{"formula": "Fe2La2SrO7", "sg": "I4mm, #107", "xc": "HSE", "magnitude of the largest Fe magnetic moment within atomic spheres [Bohr magnetons]": 3.93, "magnitude of the largest O magnetic moment within atomic spheres [Bohr magnetons]": 0.10}
{"formula": "CoBiTlCl6", "sg": "P312, #149", "xc": "r²SCAN+U+rVV10", "valence band effective density of states N_v at 300 K [per cm³]": 2.5e+19, "splitting between the top valence band and the next same-spin band [eV]": 0.51, "magnitude of the VBM offset between spin channels [eV]": 0.19}